compound & space group & system & theory & remark & result \\
\hline
single Ru atom on freestanding monolayer 1H-MoS$_{2}$ with a V_Mo defect & - & - & RPBE on r2SCAN+rVV10 geometries & not checked against measurements; a trap on the path costs more to leave; leaving the opening costs more & ΔE‡ for passage through the sheet, relative to the landing site 0.22 eV \\
alpha-Al2O3 & R-3c & Ru on Al's site, charge -1, atom: Al with 6 O at 1.80 to 2.00 Å, 3.3 Å from the defect & PBEsol ΔSCF on r2SCAN geometries & such values missed their lab check, which had only other elements & Al 2p binding energy shift with respect to the pristine bulk -0.54 eV \\
Cu adatom on fcc Cu(210) & - & without surface reconstruction & DFT-PBEsol & not checked against measurements; this ideal face wouldn't be stable in equilibrium & formation energy with respect to the bulk 0.01 eV \\
a-InGaZnO$_{4}$ at a low density of 5.53 g/cm³ & - & In atom (bonded to 4 O; to 5 O without the defect; 2.88 Å from the defect) at an O vacancy (charge 0; the missing O was bonded to 3 In and 1 Zn; nearest metals In at 1.7 Å, Zn at 2.0 Å, In at 2.5 Å, In at 2.9 Å and In at 2.9 Å) & DFT-r2SCAN & such values missed their lab check, which had only other elements; a learned potential made the glass; the sign means little, as η is near 1 & C_Q(¹¹⁵In) -219 MHz; η$_{Q}$ 0.98 \\